{"formula": "α-cristobalite SiO2(101) with 4.9 Si-H per nm²", "case": "etch step (*O)3SiH + HF(g) + HF(g) → (*O)2SiHF + *OH + HF(g) (HF breaking the Si-O back bond, with a second HF as the proton's relay), simulation box with 1.63 nm² in-plane area", "xc": "transition-state theory on rev-vdW-DF2//r²SCAN+rVV10", "remark": "r2SCAN+rVV10 missed its lab check on barriers", "common logarithm of the rate coefficient in s⁻¹ for crossing the barrier from the adsorbed state at 25 °C": -1.0, "common logarithm of the rate coefficient in s⁻¹ for crossing the barrier from the adsorbed state at 250 °C": 4.1, "common logarithm of the rate coefficient in s⁻¹ for crossing the barrier from the adsorbed state at 600 °C": 6.8}
{"formula": "adsorbate-free Si(001)-(2×1)", "case": "reaction PCl3(g) → PCl2* + Cl* (dissociative adsorption; the two halves go to opposite ends of two neighbouring dimers) at whichever two nearby dimer atoms give the lowest path (bare Si and bare Si), slab model with a 2.36 nm² lateral cell", "xc": "transition-state theory on HSE06-D3(BJ)//r²SCAN+rVV10", "remark": "r2SCAN+rVV10 missed its lab check on barriers", "log10 of the rate coefficient in s⁻¹ for crossing the barrier out of the adsorbed state at 1000 °C": 10.5}